DFT results

We ran r2SCAN on a CaSi/AlP (001) Schottky contact and found that its areal energy density of the interface is 0.07 J/m².